Computed values

crystal & case & functional & remark & quadrupole coupling C_Q of ²H [MHz] & field-gradient asymmetry η \\
\hline
InGaZnO$_4$ (amorphous) & H atom (of a hydroxyl; nearest O at 0.983 and 1.71 Å; its O has Ga at 1.92 Å (which has 5 O), Zn at 1.98 Å (5 O)) at interstitial H (charge -1; as a hydroxyl; nearest metals Ga at 2.4 Å, Ga at 2.4 Å, Zn at 2.6 Å, Zn at 3.1 Å and Zn at 3.1 Å) & r2SCAN meta-GGA & such values missed their lab check, which had only other elements; a learned potential made the glass; metals trap two of the electrons, and in HSE06 such forms are almost never as stable as charge +1; includes a lasting rearrangement of the glass & 0.229 & 0.07 \\